Calculated properties

alpha-BeO, platinum-on-beryllium substitution by r2SCAN with HSE06 band edges (remark: such peaks were too low in GaN) -> vertical emission energy for radiative electron capture by the 0 state 3.75 eV